Simulation summary

monoclinic Sn3Cu8Ag [C2, no. 5] | r²SCAN | lattice constant a 5.481 Å | lattice constant b 5.481 Å | lattice constant c 11.94 Å
GeS [P63mc] | rVV10 | lattice constant a 3.684 Å | lattice constant c 7.917 Å | density 3.737 g/cm³ | mean distance to the nearest neighbour 2.514 Å | mean spacing of the layers 3.958 Å [measured: GeS (amorphous): density 3.31 g/cm³ (red-brown form, specific gravity)]